HSE06 on r2SCAN geometries predicts that a Ga atom (bonded to 4 O; 3.23 Å from the defect) at an O vacancy holding one H (charge -1; as H on metal; the missing O was bonded to 2 In and 1 Ga; nearest metals In at 1.8 Å, In at 2.1 Å, Ga at 2.1 Å, In at 3.7 Å and Ga at 3.7 Å) in amorphous In-Ga-O with In:Ga = 1:1 (remark: such values missed their lab check; a learned potential made the glass; metals trap two of the electrons, and in HSE06 such forms are almost never as stable as charge +1) has a C_Q(⁷¹Ga) of -19.7 MHz.
ωB97M-V//ωB97X-D3(BJ) predicts that the gas-phase dissociative ionization e⁻ + GeMe3(dmae) → GeMe3 + dmae⁺ (rearranged) + 2 e⁻ (dmae: 2-dimethylaminoethoxo) (remark: not checked against measurements) has an Eth (thermochemical, 0 K) of 8.86 eV.
r2SCAN+rVV10//rev-vdW-DF2 predicts that CH₂ on the Si/Ti-terminated C54 TiSi₂(131) surface (a < b < c setting) (remark: the same calculation in rev-vdW-DF2 missed its lab check) has an energy of formation from CH₄(g) and H₂(g) of 0.39 eV.
HISS gives a tantalum substitutional on hafnium in HfO₂ in No. 29 (net spin 1 μB at charge -2 and 0 μB at charge -3, in a metastable form at charge -3) (remark: one charge is never the lowest (negative U); this method missed its lab check) a triple acceptor level (−2/−3) above Ev of 6.10 eV and a triple acceptor level (−2/−3) below Ec of 0.86 eV.
RPA predicts that the Σ11 (113)[1-10] symmetric tilt grain boundary in diamond-cubic C (remark: not checked against measurements; a coarse k-mesh) has a grain boundary energy of 2.530 J m⁻².
HSE06 on r2SCAN geometries predicts that the intrinsic stacking fault (ISF) on (111) in CdTe in No. 216 (repeated every 53 Å) has a calculated energy gap Eg of the pristine crystal (no fault) of 1.512 eV.
RPBE gives Mn at the Σ5 (001) twist GB in fcc Ir (one solute atom per 0.74 nm²) (remark: only its sign in r2SCAN was checked against measurements) a Rice-Wang embrittlement energy per solute atom, signed negative for embrittlers and positive for cohesion enhancers, solute not redistributed after cleavage of -0.02 eV.
harmonic transition-state theory on RPBE//rev-vdW-DF2 gives the reaction Al(CH3CH(CH2)CH3)3* → Al(CH3CH(CH2)CH3)2* + CH3CH(CH2)CH3* on Al-terminated θ-CuAl2(001) precovered with 2.7 CH3CH(CH2)CH3 per nm² (1.83 nm² cell) (remark: the layer rearranges into a higher form than its reference, and a lower one may exist; the search may have missed a lower arrangement of the layer; no saddle, as the path falls straight to the products; may be too fast, as any rise to the separated fragments isn't counted) a log10 γ (reaction probability per gas-phase collision with the surface, no blocking by the layer, 300 °C) of -29.3.